When alpha-cristobalite SiO$_{2}$ is calculated with RPBE (remark: doubtful: it includes the strain energy of another functional's geometry), the energy relative to the C2221 structure is -0.17 meV/atom.